{"compound": "orthorhombic ordered MoSi0.5Ge1.5", "space_group": "Amm2", "method": "HSE06", "volume [Å³ per atom]": 14}
{"compound": "rhombohedral ZnInAsSe", "space_group": "R3m", "method": "LAK", "volume [Å³ per atom]": 27}